Computed values

According to DFT (PBE), PdCuSn2 (No. 164) (remark: without LO-TO splitting) has a highest Γ-point phonon frequency of 203 1/cm.